First-principles data

According to r2SCAN, Al3V3O8 (R3m) has a density of 4.41 g/cm³, an energy above competing phases of 20 meV/atom and a cohesive energy of 6.30 eV/atom. According to r2SCAN, tetragonal Pt7Rh7Ru2Ta4 (#123) has a density of 16.90 g/cm³, an energy above competing phases of 50 meV/atom, a cohesive energy of 6.67 eV/atom and a states at Fermi level of 0.71 per eV per atom. According to r2SCAN, monoclinic GaPtMo4N2 (#10) has a density of 11.03 g/cm³, an energy above competing phases of 88 meV/atom, a cohesive energy of 5.45 eV/atom and a states at Fermi level of 0.55 per eV per atom. According to r2SCAN, cubic CoMn4V3 (#229) has a density of 6.97 g/cm³, an energy above competing phases of 10 meV/atom, a cohesive energy of 4.17 eV/atom and a states at Fermi level of 0.76 per eV per atom. At the r2SCAN level, fergusonite TaGdO4 (#15) shows a density of 8.81 g/cm³, an energy above competing phases of -58 meV/atom and a cohesive energy of 7.40 eV/atom. At the r2SCAN level, tetragonal MgTe2O5 (#133) shows a density of 5.02 g/cm³, an energy above competing phases of 14 meV/atom and a cohesive energy of 4.16 eV/atom. At the r2SCAN level, triclinic Zr15Pd2Mg31O64 (#1) shows a density of 3.89 g/cm³, an energy above competing phases of 117 meV/atom and a cohesive energy of 5.99 eV/atom. According to r2SCAN, tetragonal Pt3Ir3Ni2 (#123) has a density of 19.25 g/cm³, an energy above competing phases of 36 meV/atom, a cohesive energy of 6.01 eV/atom and a states at Fermi level of 1.00 per eV per atom. According to LDA, tetragonal Hf5Sb3 (#140) has a density of 12.67 g/cm³, an energy above competing phases of -14 meV/atom and a states at Fermi level of 0.56 per eV per atom. At the r2SCAN level, cubic BeLa2GeO6 (#225) shows a density of 7.09 g/cm³, an energy above competing phases of 153 meV/atom and a cohesive energy of 6.21 eV/atom. At the r2SCAN level, orthorhombic NaTa11B4Bi2 (#47) shows a density of 13.85 g/cm³, a cohesive energy of 6.94 eV/atom and a states at Fermi level of 0.394 per eV per atom. At the r2SCAN+rVV10 level, rhombohedral Ga3MgAs3Te (#160) shows a density of 4.87 g/cm³, an energy above competing phases of 128 meV/atom and a cohesive energy of 3.28 eV/atom. According to r2SCAN, tetragonal Sn5Pt5Ta4 (#82) has a density of 12.67 g/cm³, an energy above competing phases of -58 meV/atom and a cohesive energy of 5.99 eV/atom. At the r2SCAN+rVV10 level, monoclinic RhGa7O11F2 (#12) shows a density of 5.99 g/cm³, an energy above competing phases of 32 meV/atom and a cohesive energy of 4.90 eV/atom. At the r2SCAN level, Ag2PbMgS4 (I-4) shows a density of 4.85 g/cm³, an energy above competing phases of 102 meV/atom and a cohesive energy of 3.30 eV/atom. According to r2SCAN, FeBe (P4/mmm) has a density of 5.62 g/cm³, an energy above competing phases of 78 meV/atom, a cohesive energy of 4.33 eV/atom and a states at Fermi level of 0.40 per eV per atom. According to r2SCAN, orthorhombic WTa3Si2 (#42) has a density of 13.89 g/cm³, an energy above competing phases of 74 meV/atom, a cohesive energy of 7.35 eV/atom and a states at Fermi level of 0.66 per eV per atom. At the r2SCAN level, InGaTe2 (Cm) shows a density of 5.24 g/cm³, an energy above competing phases of 18 meV/atom and a cohesive energy of 2.89 eV/atom. At the r2SCAN level, MgZnGeSeBrCl3 (Pm) shows a density of 3.27 g/cm³, an energy above competing phases of 28 meV/atom and a cohesive energy of 3.15 eV/atom. At the PBEsol level, monoclinic Pt2Ir2Cs2GeSiAs2 (#5) shows a density of 9.13 g/cm³, an energy above competing phases of 81 meV/atom and a states at Fermi level of 0.27 per eV per atom. At the r2SCAN level, BaMg2GaAlN4 (I-4) shows a density of 4.75 g/cm³, an energy above competing phases of -29 meV/atom and a cohesive energy of 4.48 eV/atom. At the r2SCAN+rVV10 level, orthorhombic Sn2CaSe5 (#63) shows a density of 5.50 g/cm³ and a cohesive energy of 3.65 eV/atom. According to r2SCAN, rhombohedral PaAuN2 (#166) has a density of 11.09 g/cm³, an energy above competing phases of 149 meV/atom and a cohesive energy of 5.95 eV/atom. At the PBEsol level, hexagonal Co3W2Ge (#194) shows a density of 14.11 g/cm³, an energy above competing phases of 3 meV/atom and a states at Fermi level of 1.17 per eV per atom.